Calculated properties

Compound; Space group; Method; Volume [Å³/atom]
MnNiCo6B4; Amm2; MACE-MPA-0 (machine-learned potential); 9